DFT results

Crystal & Symmetry & Case & Theory & Remark & E_vac − E_F [eV] & lab value \\
\hline
orthorhombic HfSi (hafnium monosilicide) & Pnma & (100) surface plane, outer planes as cut: Si/Hf/Hf/Si at depths of 0.0/0.9/1.9/2.8 Å, axes: 6.9 × 3.8 × 5.2 Å & r2SCAN+rVV10//rev-vdW-DF2 & not checked against measurements & 5.0 & - \\
monoclinic Cu-Al compound CuAl & C2/m & (111) surface plane, outer planes as cut: AlCu/Cu/Al2/Cu2 at depths of 0.0/0.3/1.1/1.4 Å, axes: 12.1 × 4.1 × 6.9 Å & r2SCAN+rVV10//rev-vdW-DF2 & not checked against measurements & 4.6 & - \\
bare Cu(110) & - & - & PBEsol on r2SCAN+rVV10 geometries & - & 4.6 & - \\
WSi2 & - & (3 2 -1) surface, C11b structure, unreconstructed, vicinal to (110), second lowest-energy edge termination in PBEsol at midway chemical potentials, whose least coordinated atom is Si with 5 neighbours, with 1 more Si atom per period than the crystal and its terraces would have & GGA-PBEsol & not checked against measurements & 4.8 & - \\
cubic TiN (titanium mononitride) & Fm-3m & (331) surface plane, miscut from nitrogen-terminated (111), not reconstructed, energetically preferred edge in PBEsol at the middle of the chemical potential range, most undercoordinated atom N with 3 neighbors, 0.67 N atoms per period short of the bulk-plus-terrace count & GGA-PBEsol & not checked against measurements & 4.2 & TiN (Fm-3m): work function = 4.6 eV \\
orthorhombic NiSi (nickel monosilicide) & Pnma & (010) surface plane, axes: 5.2 × 3.4 × 5.6 Å & r2SCAN+rVV10//rev-vdW-DF2 & not checked against measurements & 4.9 & NiSi (Pnma): work function = 4.82 eV \\
hexagonal Ru (ruthenium metal) & P63/mmc & (11-28) surface plane, miscut from (0001), without reconstruction & LDA on rescaled PBEsol geometries & not checked against measurements & 4.8 & Ru (hcp, P63/mmc): work function = 4.71 eV (298 K) \\
CoSi & P213 & (301) surface, outer planes as cut: Co/Si/Si/Si2 at depths of 0.0/0.3/0.4/0.6 Å & RPBE//rev-vdW-DF2 & not checked against measurements & 4.5 & CoSi (P213): work function = 4.87 eV (polycrystal) \\
hexagonal TaSi2 (tantalum disilicide) & P6422 & (10-12) surface plane, outer planes as cut: Ta/Ta/Si/Si at depths of 0.0/0.4/0.5/0.8 Å & r2SCAN+rVV10//rev-vdW-DF2 & not checked against measurements; the surface reconstructs far from this termination & 4.2 & TaSi2 (P6222): work function = 4.71 eV (298 K) \\
PtAl2 & Fm-3m & (210) surface, outer planes as cut: Pt/Al2/Pt/Al2 at depths of 0.0/0.7/1.3/2.0 Å & optB88-vdW//rev-vdW-DF2 & not checked against measurements & 4.6 & - \\
hexagonal VSi2 (vanadium disilicide) & P6222 & (10-11) surface plane, outer planes as cut: V/VSi/Si/Si2 at depths of 0.0/0.6/1.1/1.7 Å & RPBE//rev-vdW-DF2 & not checked against measurements & 3.6 & VSi2 (P6222): work function = 3.2 eV (298 K) \\
orthorhombic TiSi (titanium monosilicide) & Pnma & (210) surface plane, outer planes as cut: Si2/Ti2/Ti2/Si2 at depths of 0.0/0.1/0.6/0.8 Å, axes: 6.5 × 3.6 × 5.0 Å & r2SCAN+rVV10//rev-vdW-DF2 & not checked against measurements & 4.5 & - \\
hexagonal Co (cobalt metal) & P63/mmc & (01-18) surface plane, miscut from (0001), without reconstruction & r2SCAN+rVV10 on rescaled PBEsol geometries & not checked against measurements & 4.7 & Co (hcp, P63/mmc): work function = 5 eV \\
Rh(111) with one in four surface atoms substituted by Sn & - & - & RPBE & the added element's arrangement is assumed & 4.6 & - \\
trigonal Ni-Al compound Ni2Al3 & P-3m1 & (11-21) surface plane, outer planes as cut: Al/Al/Ni/Al at depths of 0.0/0.6/0.9/1.2 Å, axes: 4.0 × 4.0 × 4.9 Å & RPBE//rev-vdW-DF2 & not checked against measurements & 4.1 & - \\
orthorhombic Ni2Si (dinickel silicide) & Pnma & (102) surface plane, outer planes as cut: Ni/Ni/Ni2/Ni2 at depths of 0.0/0.5/0.9/1.2 Å, axes: 5.0 × 3.7 × 7.0 Å & optB88-vdW//rev-vdW-DF2 & not checked against measurements & 4.8 & Ni2Si (Pnma): work function = 4.9 eV \\